With r2SCAN meta-GGA, we obtain for TlCuAsO4 [C2/c] an elastic tensor component C44 of 7.9 GPa, an elastic tensor component C55 of 18.5 GPa, an elastic tensor component C66 of 24.2 GPa, an elastic tensor component C15 of 6.6 GPa, an elastic tensor component C25 of -3.9 GPa and an elastic tensor component C35 of -2.9 GPa.

Calculations on triclinic C₉H₁₀Cl₂CuN₂ [P-1] with r2SCAN+rVV10 yield an elastic tensor component C44 of 4.1 GPa, an elastic tensor component C55 of 9.1 GPa, an elastic tensor component C66 of 4.9 GPa, an elastic tensor component C14 of -1.3 GPa, an elastic tensor component C15 of 2.4 GPa and an elastic tensor component C16 of 1.7 GPa.

With r2SCAN meta-GGA, we obtain for monoclinic V-Rh-Pt compound V₄Rh₃Pt₂ [C2/m] an elastic tensor component C44 of 159 GPa, an elastic tensor component C55 of 99.4 GPa, an elastic tensor component C66 of 147 GPa, an elastic tensor component C15 of 21.1 GPa, an elastic tensor component C25 of -3.6 GPa and an elastic tensor component C35 of -39.2 GPa.

Calculations on monoclinic barium zirconium sulfide Ba₂Zr₃S₈ [C2/m] with r2SCAN+rVV10 yield an elastic tensor component C11 of 78.1 GPa, an elastic tensor component C12 of 27.4 GPa, an elastic tensor component C13 of 43.9 GPa, an elastic tensor component C22 of 80.1 GPa, an elastic tensor component C23 of 48.3 GPa and an elastic tensor component C33 of 90.8 GPa.

Calculations on monoclinic barium gold antimonide Ba₃Au₄Sb₂ [C2/m] with r2SCAN+rVV10 yield an elastic tensor component C11 of 80.9 GPa, an elastic tensor component C12 of 42.3 GPa, an elastic tensor component C13 of 33.1 GPa, an elastic tensor component C22 of 109 GPa, an elastic tensor component C23 of 43.9 GPa and an elastic tensor component C33 of 81.7 GPa.

With r2SCAN meta-GGA, we obtain for monoclinic Fe-Pt compound Fe₂Pt [C2/m] an elastic tensor component C46 of 9.7 GPa.

Calculations on monoclinic NaLaP₄O₁₂ [P2₁/c] with r2SCAN meta-GGA yield an elastic tensor component C46 of -2.5 GPa.

With r2SCAN+U, we obtain for Sr4Ti3TaO12 [Im-3m] an elastic tensor component C11 of 354 GPa, an elastic tensor component C12 of 101 GPa and an elastic tensor component C44 of 107 GPa.

Calculations on monoclinic Cu₂In₂TeS₃ [C2] with r2SCAN meta-GGA yield an elastic tensor component C11 of 99.4 GPa, an elastic tensor component C12 of 55.3 GPa, an elastic tensor component C13 of 41.6 GPa, an elastic tensor component C22 of 87.4 GPa, an elastic tensor component C23 of 55.9 GPa and an elastic tensor component C33 of 99.4 GPa.

Calculations on IrSbS4 [C2/m] with r2SCAN+rVV10 yield an elastic tensor component C11 of 45.2 GPa, an elastic tensor component C12 of 16.7 GPa, an elastic tensor component C13 of 41.2 GPa, an elastic tensor component C22 of 186 GPa, an elastic tensor component C23 of 43.1 GPa and an elastic tensor component C33 of 126 GPa.

With r2SCAN meta-GGA, we obtain for monoclinic La-Ag-Al compound La₂AgAl₂ [C2/m] an elastic tensor component C11 of 76.8 GPa, an elastic tensor component C12 of 44.1 GPa, an elastic tensor component C13 of 32.2 GPa, an elastic tensor component C22 of 102 GPa, an elastic tensor component C23 of 32.2 GPa and an elastic tensor component C33 of 73.9 GPa.

With r2SCAN meta-GGA, we obtain for SrCu2Ge [P63/mmc] an elastic tensor component C11 of 159 GPa, an elastic tensor component C12 of 56.5 GPa, an elastic tensor component C13 of 17.5 GPa, an elastic tensor component C33 of 99.6 GPa and an elastic tensor component C44 of 14.9 GPa.

With r2SCAN meta-GGA, we obtain for monoclinic manganese chromium vanadium selenide MnCrVSe₄ [Cm] an elastic tensor component C11 of 111 GPa, an elastic tensor component C12 of 44.2 GPa, an elastic tensor component C13 of 43.3 GPa, an elastic tensor component C22 of 127 GPa, an elastic tensor component C23 of 47.7 GPa and an elastic tensor component C33 of 126 GPa.

Calculations on monoclinic C₁₂H₈CuN₂O₄ [Cc] with r2SCAN+rVV10 yield an elastic tensor component C44 of 26.1 GPa, an elastic tensor component C55 of 11.9 GPa, an elastic tensor component C66 of 12.9 GPa, an elastic tensor component C15 of 9.4 GPa, an elastic tensor component C25 of 18.4 GPa and an elastic tensor component C35 of 15.4 GPa.

Calculations on triclinic Pb₂SiO₄ [P-1] with r2SCAN meta-GGA yield an elastic tensor component C44 of 11.2 GPa, an elastic tensor component C55 of 10.5 GPa, an elastic tensor component C66 of 29.3 GPa, an elastic tensor component C14 of -0.7 GPa, an elastic tensor component C15 of -0.5 GPa and an elastic tensor component C16 of -9.5 GPa.

Calculations on SrIn2Se4 [I422] with r2SCAN+rVV10 yield an elastic tensor component C11 of 49.7 GPa, an elastic tensor component C12 of 21.7 GPa, an elastic tensor component C13 of 17.4 GPa, an elastic tensor component C33 of 95.7 GPa, an elastic tensor component C44 of 18.1 GPa and an elastic tensor component C66 of 17.8 GPa.

With r2SCAN meta-GGA, we obtain for Sc2CuSi [Amm2] an elastic tensor component C44 of 53.3 GPa, an elastic tensor component C55 of 75.5 GPa and an elastic tensor component C66 of 84.0 GPa.

With r2SCAN meta-GGA, we obtain for monoclinic potassium niobium fluoride K₂NbF₇ [P2₁/c] an elastic tensor component C44 of 14.8 GPa, an elastic tensor component C55 of 17.1 GPa, an elastic tensor component C66 of 16.4 GPa, an elastic tensor component C15 of -2.1 GPa, an elastic tensor component C25 of -0.9 GPa and an elastic tensor component C35 of 1.5 GPa.

With r2SCAN+rVV10, we obtain for InSbS [C2/m] an elastic tensor component C11 of 30.4 GPa, an elastic tensor component C12 of 5.6 GPa, an elastic tensor component C13 of 10.9 GPa, an elastic tensor component C22 of 74.9 GPa, an elastic tensor component C23 of 12.9 GPa and an elastic tensor component C33 of 26.3 GPa.

With r2SCAN meta-GGA, we obtain for CeO(SeO4) [C2/c] an elastic tensor component C46 of -0.7 GPa.

With r2SCAN+U, we obtain for monoclinic strontium nickel cobalt fluoride SrNiCo₂F₈ [P2/m] an elastic tensor component C44 of 23.7 GPa, an elastic tensor component C55 of 76.1 GPa, an elastic tensor component C66 of 30.4 GPa, an elastic tensor component C15 of 5.5 GPa, an elastic tensor component C25 of 23.7 GPa and an elastic tensor component C35 of 10.6 GPa.

With r2SCAN meta-GGA, we obtain for orthorhombic palladium selenide Pd₃Se [Cmcm] an elastic tensor component C11 of 206 GPa, an elastic tensor component C12 of 151 GPa, an elastic tensor component C13 of 102 GPa, an elastic tensor component C22 of 213 GPa, an elastic tensor component C23 of 102 GPa and an elastic tensor component C33 of 90.3 GPa.

With r2SCAN meta-GGA, we obtain for orthorhombic Mg-Rh-Cu-Zn compound MgRhCuZn [Pmmm] an elastic tensor component C11 of 162 GPa, an elastic tensor component C12 of 124 GPa, an elastic tensor component C13 of 108 GPa, an elastic tensor component C22 of 196 GPa, an elastic tensor component C23 of 90.5 GPa and an elastic tensor component C33 of 188 GPa.

With r2SCAN meta-GGA, we obtain for rhombohedral magnesium zinc tungsten oxide MgZn₂WO₆ [R3] an elastic tensor component C11 of 281 GPa, an elastic tensor component C12 of 120 GPa, an elastic tensor component C13 of 91.4 GPa, an elastic tensor component C33 of 249 GPa, an elastic tensor component C44 of 69.6 GPa and an elastic tensor component C14 of 7.0 GPa.

With r2SCAN meta-GGA, we obtain for trigonal ruthenium iridium fluoride RuIrF₆ [P312] an elastic tensor component C11 of 147 GPa, an elastic tensor component C12 of 84.8 GPa, an elastic tensor component C13 of 103 GPa, an elastic tensor component C33 of 154 GPa, an elastic tensor component C44 of 67.1 GPa and an elastic tensor component C15 of -4.8 GPa.

With r2SCAN meta-GGA, we obtain for NbZnGa [Amm2] an elastic tensor component C11 of 258 GPa, an elastic tensor component C12 of 101 GPa, an elastic tensor component C13 of 101 GPa, an elastic tensor component C22 of 298 GPa, an elastic tensor component C23 of 80.8 GPa and an elastic tensor component C33 of 311 GPa.

With r2SCAN meta-GGA, we obtain for InTiNbO6 [P-31c] an elastic tensor component C11 of 355 GPa, an elastic tensor component C12 of 160 GPa, an elastic tensor component C13 of 118 GPa, an elastic tensor component C33 of 217 GPa, an elastic tensor component C44 of 79.8 GPa and an elastic tensor component C15 of 4.9 GPa.

With r2SCAN meta-GGA, we obtain for monoclinic Mn-Pd-Ag compound Mn₂Pd₆Ag [C2/m] an elastic tensor component C11 of 230 GPa, an elastic tensor component C12 of 135 GPa, an elastic tensor component C13 of 98.1 GPa, an elastic tensor component C22 of 194 GPa, an elastic tensor component C23 of 128 GPa and an elastic tensor component C33 of 231 GPa.

With r2SCAN+U, we obtain for CoW(PO4)2 [P21/m] an elastic tensor component C11 of 97.2 GPa, an elastic tensor component C12 of 26.0 GPa, an elastic tensor component C13 of 42.5 GPa, an elastic tensor component C22 of 176 GPa, an elastic tensor component C23 of 18.1 GPa and an elastic tensor component C33 of 98.0 GPa.

Calculations on tetragonal TaNbSi₂As₂ [P4mm] with r2SCAN meta-GGA yield an elastic tensor component C11 of 303 GPa, an elastic tensor component C12 of 94.9 GPa, an elastic tensor component C13 of 88.9 GPa, an elastic tensor component C33 of 328 GPa, an elastic tensor component C44 of 86.6 GPa and an elastic tensor component C66 of 149 GPa.

Calculations on monoclinic Lu₆Si₄O₁₇ [P2/c] with r2SCAN meta-GGA yield an elastic tensor component C46 of 9.3 GPa.

With r2SCAN meta-GGA, we obtain for Li2UMo2O10 [P-1] an elastic tensor component C45 of 1.4 GPa, an elastic tensor component C46 of -1.3 GPa and an elastic tensor component C56 of -0.2 GPa.